* Pb5S2Br6 (C2/m, no. 12): r2SCAN+rVV10 electron density-of-states effective mass 0.81 m_e, effective conduction band density of states (300 K) 1.8e+19 cm^-3, E_CB2 − E_CB1 0.56 eV, effective hole mass 1.8 m_e, density-of-states mass md* for holes 3.4 m_e, effective density of states in the valence band at 300 K 1.6e+20 cm^-3